Computed values

## rhombohedral GaInPSb (R3m, #160), neutral H_i, 28 atoms per supercell, pure elements as reference
PET-OMat-S (machine-learned potential) results
formation energy: 0.40 eV

## Al2PSb (R3m), neutral P vacancy, 28-atom cell, from the pure elements
DFT (r2SCAN) results
remark: doubtful: it includes the strain energy of another functional's geometry
formation energy: 4.21 eV

## GaAlP2 (R3m), neutral Ga-on-Al antisite (site 1 of 2), under -2.4% of biaxial strain in the (0001) plane ({111} on the underlying cubic axes), 32-atom cell, from the pure elements
DFT-PBEsol results
formation energy: 0.34 eV

## hexagonal tantalum aluminum carbide (Ta3AlC2) (P6_3/mmc, #194), neutral C_Al, 48 atoms per supercell, pure elements as reference
SevenNet-l3i5 (machine-learned potential) results
formation energy: 4.55 eV

## Zn2STe (R3m), neutral S-on-Te antisite, 28-atom cell, from the pure elements
DFT-PBEsol results
formation energy: -0.98 eV

## tetragonal Zr-W compound ZrW2 (I4_1/amd, #141), neutral v_W, (001) biaxial strain ε = -2.4%, 24-atom cell, W-rich limit
DFT-PBE results
formation energy: 3.74 eV

## MgRuN2 (R3m), neutral H interstitial, 28-atom cell, from the pure elements
SevenNet-0 (machine-learned potential) results
formation energy: -0.74 eV

## tetragonal GeSi7 (I-42m, #121), neutral v_Ge, supercell of 32 atoms, under germanium-rich conditions
DFT-PBEsol results
remark: doubtful: it includes the strain energy of another functional's geometry
formation energy: 3.48 eV

## triclinic indium aluminum antimonide (InAl4Sb5) (P1, #1), neutral v_Al (site 3 of 4), 30 atoms per supercell, pure elements as reference
AM05 results
remark: doubtful: it includes the strain energy of another functional's geometry
formation energy: 2.28 eV

## cubic sodium silicide (NaSi2) (P4_132, #213), neutral v_Na, supercell of 24 atoms, under sodium-rich conditions
DFT (r2SCAN) results
formation energy: 1.98 eV

## tetragonal HfO8Si2Ti (I-4m2, #119), neutral Ti_Si (site 2 of 2), 36 atoms per supercell, pure elements as reference
DFT-PBEsol results
remark: doubtful: it includes the strain energy of another functional's geometry
formation energy: 0.17 eV

## orthorhombic CuGaSSe (I2_12_12_1, #24), neutral Ga_S, 32 atoms per supercell, pure elements as reference
MACE-MPA-0 (machine-learned potential) results
formation energy: 2.16 eV

## YSc5N6 (C2/m), neutral N vacancy (next to 5 Sc and 1 Y), 36-atom cell, from the pure elements
PET-OMAD-S (machine-learned potential) results
formation energy: 3.69 eV

## monoclinic GeO4Si (P2_1, #4), neutral Li_i, 24 atoms per supercell, pure elements as reference
SevenNet-0+D3(BJ) (machine-learned potential) results
formation energy: -1.39 eV

## Ga3PAs2 (P3m1), neutral P-on-Ga antisite (site 3 of 6), 36-atom cell, from the pure elements
DFT-PBE results
formation energy: 2.39 eV

## hexagonal Mg-Al compound Mg7Al (P-6m2, #187), neutral v_Mg (site 3 of 3), supercell of 48 atoms, under aluminum-rich conditions
revPBE results
remark: doubtful
formation energy: 0.69 eV

## rhombohedral gallium aluminum oxide (GaAlO3) (R32, #155), neutral Ga_Al, 40 atoms per supercell, pure elements as reference
SevenNet-l3i5 (machine-learned potential) results
formation energy: 3.03 eV

## hexagonal sodium strontium arsenide (NaSrAs) (P-62m, #189), neutral v_As (next to 6 Na and 3 Sr), 27 atoms per supercell, pure elements as reference
DFT-PBEsol results
formation energy: 3.33 eV

## monoclinic indium gallium aluminum nitride (In2GaAlN4) (Pm, #6), neutral v_N (site 3 of 4), 32 atoms per supercell, pure elements as reference
DFT (r2SCAN) results
formation energy: 3.02 eV

## InGa3Al2N6 (P3m1), neutral N interstitial, 36-atom cell, from the pure elements
WC results
remark: doubtful: it includes the strain energy of another functional's geometry
formation energy: 3.32 eV

## ZnGeN2 (R-3m), neutral O interstitial, 28-atom cell, from the pure elements
SevenNet-0+D3(BJ) (machine-learned potential) results
formation energy: 0.22 eV

## SiGe5N8 (I-4), neutral Si-on-Ge antisite (site 1 of 2), 28-atom cell, from the pure elements
SevenNet-l3i5 (machine-learned potential) results
formation energy: -2.25 eV

## enargite-type Cu3PSe4, neutral v_Se (site 3 of 3), 32 atoms per supercell, pure elements as reference
DFT-PBEsol results
formation energy: 1.56 eV

## δ-MoN (P6_3mc, #186), neutral v_Mo (site 2 of 2), supercell of 32 atoms, under molybdenum-rich conditions
revPBE results
remark: doubtful: it includes the strain energy of another functional's geometry
formation energy: 0.52 eV

## orthorhombic Ge3N8Si3 (Imm2, #44), neutral v_Si (4-fold site), 28 atoms per supercell, pure elements as reference
MACE-MPA-0 (machine-learned potential) results
formation energy: 7.98 eV

## SnSiO4 (C2221), neutral O vacancy (site 2 of 2), 24-atom cell, from the pure elements
r2SCAN+D3(BJ)-ATM results
formation energy: 3.74 eV

## WMoO6 (P4mm), neutral O vacancy (next to 1 W), 32-atom cell, from the pure elements
DFT-PBEsol results
formation energy: 3.34 eV

## rock-salt ClCs (Fm-3m, #225), neutral v_Cs, supercell of 32 atoms, under cesium-rich conditions
PET-OMat-S (machine-learned potential) results
formation energy: 2.97 eV

## orthorhombic FeIP (Pmn2_1, #31), neutral v_Fe, 24 atoms per supercell, pure elements as reference
DFT-PBEsol results
formation energy: 1.68 eV

## trigonal zirconium tantalum carbide (ZrTa2C3) (P-3m1, #164), neutral H_i, 24 atoms per supercell, pure elements as reference
SevenNet-l3i5 (machine-learned potential) results
formation energy: 1.70 eV

## rhombohedral AlAs2Ga3P2 (R3m, #160), neutral P_Ga (next to 3 As and 1 P), 32 atoms per supercell, pure elements as reference
DFT-PBEsol results
remark: doubtful
formation energy: 2.25 eV

## ScNbB2 (Pmn21), neutral B vacancy (site 2 of 2), 32-atom cell, from the pure elements
PET-MAD-S 1.6 (machine-learned potential) results
formation energy: 2.92 eV